First-principles data

Within r2SCAN+rVV10, tetragonal Y₄RuNi₃ (I4/mmm) (I4/mmm site ordering, fraction of unlike pairs = 50%) is found to have an electronic DOS in a window of about ±0.4 eV centered on the Fermi energy of 0.586 states/eV per atom and an energy per atom referenced to the P4/mmm atomic arrangement of 8.462 meV/atom. Ge2Si11C (Imm2) (at 12 GPa) was studied in DFT (r2SCAN), where its electronic DOS in a window of about ±0.4 eV centered on the Fermi energy equals 0.048 states/eV per atom. Within DFT-PBEsol, orthorhombic AgAlTe₂ (Amm2) (remark: doubtful: it relaxed to a cell whose proportions differ from the given one's by over 8%) is found to have an electronic DOS in a window of about ±0.4 eV centered on the Fermi energy of 0.187 states/eV per atom and an energy per atom referenced to the I4̄2d atomic arrangement of 97.08 meV/atom. tetragonal CuCo₂Al₃ (I4/mmm) was studied in DFT-PBEsol, where its electronic DOS in a window of about ±0.4 eV centered on the Fermi energy equals 0.506 states/eV per atom. Within AM05, SnC9Si2 (P-4m2) is found to have an electronic DOS in a window of about ±0.4 eV centered on the Fermi energy of 0.069 states/eV per atom. Within DFT-PBEsol, Mn2Au10AlIn (I4/mmm) (spins alternating (101) planes) is found to have an electronic DOS in a window of about ±0.4 eV centered on the Fermi energy of 0.472 states/eV per atom, a highest spin moment of any atom of 3.978 Bohr magnetons and an energy referenced to the solution from a ferromagnetic initial guess of 48.95 meV per Mn atom. tetragonal LuMn₂Al₅ (I4/mmm) was studied in DFT (r2SCAN), where its electronic DOS in a window of about ±0.4 eV centered on the Fermi energy equals 0.372 states/eV per atom and its highest spin moment of any atom equals 3.181 Bohr magnetons. Within r2SCAN-L, tetragonal W₂FePt₉ (P4/mmm) is found to have an electronic DOS in a window of about ±0.4 eV centered on the Fermi energy of 1.024 states/eV per atom, a degree of spin polarisation around E_F of -14.75 % and a highest spin moment of any atom of 3.194 Bohr magnetons. monoclinic Pd₈Sn₃Pb (Pm) was studied in DFT (r2SCAN), where its electronic DOS in a window of about ±0.4 eV centered on the Fermi energy equals 0.351 states/eV per atom. TaTi2Mo13 (P4/mmm) was studied in OFR2 (remark: doubtful), where its electronic DOS in a window of about ±0.4 eV centered on the Fermi energy equals 0.595 states/eV per atom. tetragonal FeBi₂ (I4/mcm) (+−+− spin arrangement) was studied in DFT (r2SCAN), where its electronic DOS in a window of about ±0.4 eV centered on the Fermi energy equals 0.722 states/eV per atom and its highest spin moment of any atom equals 2.956 Bohr magnetons. trigonal HfSnSe₂Te₂ (P3m1) (at a pressure of 3 GPa) was studied in DFT (LDA), where its electronic DOS in a window of about ±0.4 eV centered on the Fermi energy equals 0.316 states/eV per atom. δ-MoN (P6₃mc) was studied in BEEF-vdW, where its electronic DOS in a window of about ±0.4 eV centered on the Fermi energy equals 0.415 states/eV per atom. W2Fe3As (P63/mmc) (on the lattice of W2Fe3P) was studied in DFT (LDA), where its electronic DOS in a window of about ±0.4 eV centered on the Fermi energy equals 1.312 states/eV per atom, its degree of spin polarisation around E_F equals -14.67 % and its highest spin moment of any atom equals 0.389 Bohr magnetons. trigonal Ti₃Mn₈Al (P3m1) was studied in DFT-PBEsol, where its electronic DOS in a window of about ±0.4 eV centered on the Fermi energy equals 1.142 states/eV per atom. TaSTe (F-43m) (on the lattice of HfSTe) was studied in AM05, where its electronic DOS in a window of about ±0.4 eV centered on the Fermi energy equals 0.625 states/eV per atom. Within DFT (r2SCAN), Al8N2P4SbAs (Amm2) (-2.25% uniaxial strain along [001]) is found to have an electronic DOS in a window of about ±0.4 eV centered on the Fermi energy of 0.039 states/eV per atom, an E_strain of 2.334 meV/atom and an applied uniaxial stress (σ > 0 for tension) of -1.732 GPa. triclinic Y₂TiMoCSi₂ (P1) was studied in DFT-PBEsol, where its electronic DOS in a window of about ±0.4 eV centered on the Fermi energy equals 0.608 states/eV per atom, its degree of spin polarisation around E_F equals 0.23 %, its highest spin moment of any atom equals 0.205 Bohr magnetons and its energy per atom referenced to the Cm-ordered phase with 100% unlike pairs equals 0.580 meV/atom. orthorhombic ordered SiAs₀.₅P₀.₅ (Amm2) (lattice fixed to that of Ge₂AsP) was studied in DFT-PBEsol, where its electronic DOS in a window of about ±0.4 eV centered on the Fermi energy equals 0.232 states/eV per atom. monoclinic TcPdO₄ (P2₁/c) (+3% biaxial strain in (001), no Poisson relaxation) was studied in DFT (LDA), where its electronic DOS in a window of about ±0.4 eV centered on the Fermi energy equals 0.588 states/eV per atom. TiMnCo4Pb2 (P4/nmm) was studied in v2-sregTM, where its electronic DOS in a window of about ±0.4 eV centered on the Fermi energy equals 0.383 states/eV per atom, its degree of spin polarisation around E_F equals 54.12 % and its highest spin moment of any atom equals 3.368 Bohr magnetons. Within DFT-PBEsol, cubic Sb₂Ir₂O₇ (Fd3̄m) is found to have an electronic DOS in a window of about ±0.4 eV centered on the Fermi energy of 0.340 states/eV per atom. trigonal PdNi₄Cu₄In₃ (P3m1) was studied in r2SCAN-L, where its electronic DOS in a window of about ±0.4 eV centered on the Fermi energy equals 0.533 states/eV per atom. monoclinic Y₃Cu₂Pd₂Ga₄ (Cm) (under biaxial strain of +4.5% in the (001) plane) was studied in r2SCAN-L, where its electronic DOS in a window of about ±0.4 eV centered on the Fermi energy equals 0.582 states/eV per atom.